Calculated properties

SiFI on Si-terminated C54-TiSi2(111) was studied in r2SCAN+rVV10//rev-vdW-DF2 (remark: the same calculation in rev-vdW-DF2 missed its lab check; some starts fell apart, so it may be short-lived), where its formation energy (against HF(g), SiH4(g), HI(g) and H2(g)) equals -2.50 eV.

gaseous THF⁺ (doublet, cation of: tetrahydrofuran) was studied in ωB97X-D3(BJ), where its zero-point energy equals 3.115 eV.

the adjacent C_B + H_ads pair in freestanding 1L h-BN was studied in rev-vdW-DF2 (remark: one charge is never the lowest in HSE06 (negative U); such values missed their lab check), where its transition level above valence band (+1/0) equals -1.10 eV and its transition level relative to the vacuum level (+1/0) equals -7.08 eV.

decomposition of adsorbed CCHCHCCHC to adsorbed CHCCHCHC and adsorbed atomic carbon on the Rh(111) surface was studied in rev-vdW-DF2 (remark: not checked against measurements), where its reaction energy (each species adsorbed separately) equals 0.24 eV.

A substitutional C dopant paired with a substitutional S dopant in Si (charge +1, C3v symmetry, atom: the defect's S, with 3 Si as neighbours) was studied in DFT-r2SCAN, where its on-site force constant (stiffest axis, with all other atoms held) equals 9.52 eV/Å², its on-site force constant (middle axis, with all other atoms held) equals 9.39 eV/Å² and its on-site force constant (softest axis, with all other atoms held) equals 5.21 eV/Å².

Ti2C (Fd-3m, #227) (r2SCAN-optimized geometry) was studied in LAK + Boltzmann transport with a constant mean free path (remark: not checked against measurements), where its transverse orbital magnetoresistance Δρ/ρ (averaged over three axes, with field times mean free path at 100 T nm) equals 2.2 %, its transverse orbital magnetoresistance Δρ/ρ (averaged over three axes, with field times mean free path at 1000 T nm) equals 46 %, its longitudinal orbital magnetoresistance Δρ/ρ (averaged over three axes, with field times mean free path at 100 T nm) equals 0.65 % and its longitudinal orbital magnetoresistance Δρ/ρ (averaged over three axes, with field times mean free path at 1000 T nm) equals 8.7 %.

A Si atom (in C6H16NSi; bonded to 2 H and N, and to Co and Si of the surface) of reacted SiH3(NiPr2) (split into C6H16NSi (on Co and Si) and H (on Co and Si)) on CoSi2(111) without adsorbates, its outer trilayer consisting of one Co plane between two Si planes (areal coverage of 0.91 per square nanometer) was studied in PBEsol ΔSCF on r2SCAN+rVV10 geometries (remark: not checked against measurements; other products may be lower), where its core-level Si 2p3/2 binding-energy shift (relative to Si bonded to 3 H and N in gaseous SiH3(NiPr2), after adding the adsorbate-free surface's work function) equals -1.28 eV.

Within PBEsol ΔSCF on r2SCAN+rVV10 geometries, a surface Al atom (bonded to F and 4 O; 2.0 Å below the surface's top heavy atom) of Al2O3 (amorphous, 7.2 surface F per nm²) (remark: its lab check passed, but had no case like this; one small patch, and a learned potential made the glass; the surface is metastable, as it has a lower form; its calibration, in a metal, may not carry over) is found to have a core-level Al 2p3/2 binding energy (from the vacuum level, calibrated to one measured line) of 81.80 eV.

A P-on-O substitution in MgO (charge 0, spin 1/2, about D3d symmetry, nucleus: Mg with 6 O at 2.09 to 2.12 Å, 3.61 Å from the atom with the most spin, mean of 2 alike) was studied in DD-PBE0 on HSE06 geometries (remark: the isotropic part lacks core polarization), where its isotropic ²⁵Mg hyperfine coupling a equals 0.48 MHz and its axial ²⁵Mg hyperfine coupling b (A∥ = a + 2b) equals -0.09 MHz.

A P-on-N substitution in beta-Si3N4 (P63/m, #176) (3-fold Si-coordinated N site, mean distance 1.73 Å, total magnetic moment 0 μB for q = +2 and 1 μB for q = +1) was studied in HISS + one-dimensional multiphonon theory with HSE06 coupling (remark: one charge is never the lowest (negative U); such values missed their lab check badly, and real capture can be far faster), where its direct multiphonon capture cross-section at 300 K (hole capture at charge +1) equals 2.6e-18 cm².

CH3NCH2 on Si-terminated NiSi2(111) was studied in detailed balance with unit sticking on RPBE//rev-vdW-DF2 (remark: the same calculation in rev-vdW-DF2 missed its lab check on binding energies), where its log10 of the desorption rate constant in s⁻¹ (200 °C) equals 11.9, its log10 of the desorption rate constant in s⁻¹ (300 °C) equals 12.9 and its log10 of the desorption rate constant in s⁻¹ (400 °C) equals 13.5.

Within DFT-PBEsol, random substitution of tantalum by aluminum in Ta (Im-3m, #229) (6.0 defects per 100 lattice sites) is found to have a density of 16.4 g/cm³ and a volume change from the perfect crystal with as many sites (uncertain by 0.5 points or more) of -0.6 %.

the reaction Ta((CH3)3CN)(N(CH3)2)3* → Ta((CH3)3CN)(CH3NCH2)(N(CH3)2)2* + H* on Al-terminated Al3Ta(110) precovered with 15.1 H per nm² (simulation cell of 1.86 nm² in the surface plane) was studied in RPBE//rev-vdW-DF2, where its energy of the transition state relative to the gas-phase reactant equals 2.75 eV.

Within HSE06 ΔSCF on r2SCAN+rVV10 geometries, a surface Si atom (bonded to 2 Si and Ge, and to I of the adsorbate; 0.6 Å below the adsorbate-free surface's top heavy atom) beside reacted SiH2I2 (split into H2ISi (on Ge and Si) and I (on Si)) on bare Si0.5Ge0.5(100) in the p(2×2) buckled-dimer reconstruction (areal coverage of 0.82 per square nanometer) (remark: its lab check passed, but had no case like this; one random arrangement of the alloy; other products may be lower) is found to have a core-level Si 2p3/2 binding energy (from the vacuum level of the adsorbate-free surface, calibrated to one measured line) of 104.92 eV and a core-level Si 2p3/2 binding-energy shift (relative to the substrate's own line) of 0.70 eV.

gaseous AlCl(NiPr2) (name: chloro(diisopropylamido)aluminium) was studied in binary-encounter-Bethe (BEB) theory on Hartree-Fock orbitals with an ωB97M-V threshold (remark: not checked against measurements), where its electron-impact ionization rate coefficient (Maxwellian electrons, kT = 2 eV) equals 7.4e-16 m³/s, its electron-impact ionization rate coefficient (Maxwellian electrons, kT = 3 eV) equals 5.1e-15 m³/s, its electron-impact ionization rate coefficient (Maxwellian electrons, kT = 5 eV) equals 3.1e-14 m³/s and its electron-impact ionization rate coefficient (Maxwellian electrons, kT = 10 eV) equals 1.6e-13 m³/s.

the gas-phase dissociative ionization e⁻ + GaH2(OiPr) → GaH2⁺ + OiPr + 2 e⁻ was studied in ωB97M-V//ωB97X-D3(BJ) (remark: not checked against measurements), where its thermochemical threshold energy at 0 K equals 10.99 eV.

Within B2GP-PLYP-D3(BJ)//ωB97X-D3(BJ), the gas-phase electron-impact dissociative ionization SiF2(OH) + e⁻ → OH⁺ + SiF2 + 2e⁻ (remark: not checked against measurements) is found to have a thermochemical threshold energy at 0 K of 16.36 eV.

Mn single atom on defective free-standing 1H-WS2 monolayer with a four-atom vacancy (1 W + 3 neighbouring S) cut from the upper side was studied in RPBE on r2SCAN+rVV10 geometries (remark: the same calculation in r2SCAN+rVV10 missed its lab check), where its binding energy (at its deepest site, against the free atom, positive if bound) equals 4.35 eV and its energy relative to an adatom on the pristine sheet (at its deepest site) equals -4.40 eV.

defect-free O site near the all-amorphous interface of SiO2 on InGaZnO4, atomistic model 2 (3.2 Å into the amorphous InGaZnO4 from interface 1, total charge +1, reaction: O-H → H on another O, sought towards the channel's middle) was studied in DFT-r2SCAN (remark: one path at one site in one model; only H's modes are counted; not checked against measurements), where its zero-point correction to the forward barrier (with hydrogen) equals -0.136 eV, its zero-point correction to the forward barrier (with deuterium) equals -0.097 eV, its zero-point correction to the reverse barrier (with hydrogen) equals -0.149 eV, its zero-point correction to the reverse barrier (with deuterium) equals -0.106 eV, its zero-point correction to the reaction energy (with hydrogen) equals 0.013 eV and its zero-point correction to the reaction energy (with deuterium) equals 0.009 eV.

Within ωB97M-V//ωB97X-D3(BJ), the gas-phase ligand exchange Ga(CH3)3 + SiH(CH3)3 → GaH(CH3)2 + Si(CH3)4 is found to have a Eckart tunneling factor at the highest transition state (100 °C) of 1, a Eckart tunneling factor at the highest transition state (200 °C) of 1, a Eckart tunneling factor at the highest transition state (300 °C) of 1 and a Eckart tunneling factor at the highest transition state (400 °C) of 1.

A surface W atom (bonded to H and 10 W, and to N of the adsorbate; 0.1 Å above the adsorbate-free surface's top heavy atom) beside reacted NH2 (split into NH (on W) and H (on W)) on clean W(110) (areal coverage of 0.88 per square nanometer) was studied in RPBE ΔSCF on r2SCAN+rVV10 geometries (remark: its lab check passed, but had no case like this; other products may be lower), where its core-level W 4f7/2 binding energy (from the Fermi level, calibrated to one measured line) equals 31.41 eV and its core-level W 4f7/2 binding-energy shift (relative to the substrate's own line) equals 0.01 eV.

an isolated pair of neutral Rh and Cs atoms (lowest electronic state found, classical scattering by the repulsive part of the potential, Cs striking Rh at rest, by laboratory energy) was studied in scalar-relativistic r2SCAN (remark: not checked against measurements), where its nuclear stopping cross section (at 229 eV) equals 592 eV Å², its nuclear stopping cross section (at 687 eV) equals 1190 eV Å², its nuclear stopping cross section (at 2292 eV) equals 2260 eV Å² and its nuclear stopping cross section (at 6875 eV) equals 3680 eV Å².

Within binary-encounter-Bethe (BEB) theory on Hartree-Fock orbitals with an ωB97M-V threshold, gaseous ZrF4(py) (name: tetrafluoro(pyridine)zirconium) (remark: not checked against measurements; Hartree-Fock's electronic state may differ from DFT's) is found to have an electron-impact ionization rate coefficient (Maxwellian electrons, kT = 2 eV) of 1.5e-16 m³/s, an electron-impact ionization rate coefficient (Maxwellian electrons, kT = 3 eV) of 1.5e-15 m³/s, an electron-impact ionization rate coefficient (Maxwellian electrons, kT = 5 eV) of 1.3e-14 m³/s and an electron-impact ionization rate coefficient (Maxwellian electrons, kT = 10 eV) of 8.5e-14 m³/s.

Within ωB97X-D3(BJ), gaseous WO2(OH)2 (name: dihydroxodioxotungsten) is found to have a Hirshfeld charge on the W atom of 0.91 e, a Hirshfeld charge on each lone O on the central W of -0.35 e and a Hirshfeld charge on each hydroxo ligand of -0.10 e.

Within optB88-vdW//rev-vdW-DF2, *Al(CH3CH(CH2)CH3)2 + *CuCl → *Al(CH3CH(CH2)CH3)2Cl + *Cu over θ-CuAl2(001) (Al-terminated) (remark: the same calculation in rev-vdW-DF2 missed its lab check; the saddle has no imaginary mode on a rigid slab; the surface itself rearranges) is found to have an activation barrier from the separately adsorbed reactants of 0.46 eV.

the reaction Ir(CH2CHCH2)3* + O* → Ir(CH2CHCH2)2(CH2CCH2)* + OH* on Ir(111) was studied in RPBE//rev-vdW-DF2 (remark: a lower path, on which other bonds change too, may exist), where its activation barrier from the separately adsorbed reactants equals 1.25 eV.

perovskite-phase SrTiO3 with 1 lanthanum and 1 sodium co-substituted for strontium in every 4 formula units (lowest-energy config. found, stress = 0, SG P1, pseudocubic a ≤ b ≤ c, single domain, 0 K, const. strain) was studied in DFT-PBEsol (remark: the same calculation in r2SCAN+rVV10 missed its lab check; functionals disagree on how polar it is; the soft mode is very sensitive to the pseudopotentials; seems to include a switch that may be irreversible; the cell is polar, so this may be a frozen ferroelectric's response; omits the quantum motion that keeps real SrTiO3 non-polar), where its permittivity between fields of ±1 MV/cm (along b) equals 223, its polarization induced by 1 MV/cm (along b, in the stiffer sense) equals 16.47 μC/cm², its energy density stored at 1 MV/cm (along b, in the stiffer sense) equals 5.49 J/cm³, its polarization induced by 1 MV/cm (along b, in the softer sense) equals 22.91 μC/cm² and its energy density stored at 1 MV/cm (along b, in the softer sense) equals 5.99 J/cm³.

Within scalar-relativistic r2SCAN, an isolated system of two neutral copper atoms (pair potential normalized to the Coulomb repulsion of the bare nuclei, lowest electronic state obtained) (remark: not checked against measurements) is found to have a screening function (1.2 Å apart) of 0.00316, a screening function (1.3 Å apart) of 0.00202, a screening function (1.4 Å apart) of 0.00123, a screening function (1.5 Å apart) of 0.000684, a screening function (1.6 Å apart) of 0.000304 and a screening function (1.8 Å apart) of -0.000138.

Within rev-vdW-DF2 on r2SCAN+rVV10 geometries, the reaction Si-H + HBr → Si-Br + H2 of one molecule with one Si-H bond in amorphous SiN:H network in which H makes up 20% of the atoms (Si44N62H26 cell) (at one 1.47 Å Si–H bond selected for a low transition-state energy, attacked Si coordinated by 1 H and 3 N, leaving H by 1 Si) (remark: the same calculation in r2SCAN+rVV10 missed its lab check on reaction energies; the glass is a bond-switching model; the molecule splits at another bond first) is found to have a reaction energy (from the free gas and the empty glass, with the by-product removed to the gas, negative if favourable) of -0.01 eV.

Within HSE06 on r2SCAN geometries, the twin-like I3 (T2) stacking fault on (0001) planes in GaN (P63mc, #186) (periodic images 52 Å apart) is found to have a theoretical band gap without the fault of 3.214 eV.

Within DFT-r2SCAN, an O atom (of a hydroxyl; neighbours Ga at 2.04 Å (which has 5 O), Zn at 2.16 Å (5 O), In at 2.18 Å (6 O); H at 1.001 Å; 1.0 Å from the defect) at interstitial H (charge +1; as a hydroxyl; nearest metals Zn at 2.3 Å, Ga at 2.4 Å, Zn at 2.4 Å, In at 2.6 Å and Zn at 2.7 Å) in a-InGaZnO4 (cooling rate 3 K/ps) (remark: not checked against measurements; a learned potential made the glass; without the cell's charged background, about 0.2 eV higher per unit of positive charge; with the core hole its sign may differ) is found to have an initial-state O 1s binding-energy shift (relative to its element's mean in the defect-free film) of 0.40 eV and an initial-state O 1s binding-energy shift (relative to the same atom without the defect) of 0.96 eV.

Within DFT-r2SCAN, vacancy-compensated Ni-doped Pca2₁ HfO2, Ni on 6.25% of cation sites and vacancies on 3.12% of O sites (σ = 0, single SQS configuration, Hf30Ni2O62) (remark: not checked against measurements) is found to have a Hill bulk modulus of 211 GPa and a Hill shear modulus of 102 GPa.